Computed values

At the RPBE level, S diffusing along the Σ11 (113)[1-10] STGB of fcc Au (remark: the same calculation in r2SCAN missed its lab check) shows a segregation energy relative to the most stable site in bulk Au (negative = favourable) of -0.31 eV.